Calculated properties

Q: What does r²SCAN give for Cs3ReCl2F6 (C2/m)?
A: The volume is 25.4 Å3/atom.

Q: What does r²SCAN+U give for AlCoCuO4 (No. 91)?
A: The hole effective mass mh* in the (001) plane is 14 m0 and the hole effective mass along [001] is 2.1 m0.